Computed values

PbZn3Se3Te [Pmm2]
functional: PET-OMAD-S (machine-learned potential)
remark: without LO-TO splitting
ω_max(Γ): 209 cm-1

PoSe2 [C2/m]
functional: LDA (VWN)
computed Eg: 0.51 eV

InSnSb [P3m1]
functional: HSE
remark: without LO-TO splitting
ω_max(Γ): 128 cm-1

InGa2Al2P5 [I-4m2]
functional: r²SCAN
incompressibility: 85 GPa

ScZn2BiO6 [R3]
functional: r²SCAN
static relative permittivity: 20.2

LaRh2B2C [I4/mmm]
functional: GGA-PBEsol
softest optical mode frequency at q = 0 (negative if unstable): 108.5 cm-1

InAl4GaN6 [Cm]
functional: optB88-vdW
hole effective mass (harmonic mean over directions): 0.682 mₑ

cubic perovskite BaMoO3, uniaxial strain ε = -0.5% along [001]
functional: HSE
remark: without LO-TO splitting
ω_max(Γ): 555 cm-1

InGaAl2Sb4 [Cm]
functional: GGA-PBEsol
remark: without LO-TO splitting
ω_max(Γ): 310 cm-1

Ta4AsP3 [Cm]
functional: SOGGA
ΔHf: -0.94 eV per atom

Zn2Sn2SeTe3 [R3m]
functional: HSE
computed Eg: 0.00 eV

MgSiAs2 [Pna2_1]
functional: MACE-MPA-0 (machine-learned potential)
ΔHf: -0.31 eV per atom

Ga3Al2As3P2 [Cm], [001]–[010] shear strain: +2.25%
functional: MACE-MPA-0 (machine-learned potential)
remark: without LO-TO splitting
ω_max(Γ): 410 cm-1

TiRu2P2 [I4/mmm]
functional: TM
ΔHf: -0.71 eV per atom

Pb3CdSe2Te2 [R-3m]
functional: BEEF-vdW
electron effective mass m*: 0.16 mₑ

In4Ga3AlP8 [P-4m2]
functional: GGA-PBEsol
hole effective mass (harmonic mean over directions): 0.186 mₑ
shear modulus (VRH average): 39.75 GPa
Hill-averaged Young's modulus: 101.4 GPa
elastic constant C11: 136.1 GPa
elastic constant C12: 31.81 GPa

Cs2LiInCl6 [P-3m1]
functional: r2SCAN+SOC
remark: doubtful: it includes the strain energy of another functional's geometry
ΔHf: -1.95 eV per atom

BaSi6N8O [Imm2], at 6 GPa
functional: r2SCAN+SOC
computed minimum vertical band gap: 4.955 eV

Ta2WRu3 [Amm2]
functional: vdW-DF3-opt2
remark: doubtful: it includes the strain energy of another functional's geometry
ΔHf: -0.08 eV per atom

AlCu [Cmcm], constrained to the SnCu lattice
functional: HSE
average DOS within approximately ±0.2 eV of the Fermi level: 0.376 states/eV per atom
avg. Fermi velocity vF: 11.17 10⁵ m/s

Au3TaS4 [P-43m]
functional: GW (G0W0@r2SCAN)
computed minimum vertical band gap: 1.826 eV

Au3In [Pmmn], uniaxial strain ε = -3% along [001]
functional: GGA-PBEsol
remark: doubtful
strain energy: 3.941 meV/atom

Ba2CaAl [P4mm]
functional: HSE
V/N: 44.9 Å³ per atom

YIn2AlN4 [Pm]
functional: DFT-LDA
computed minimum vertical band gap: 1.009 eV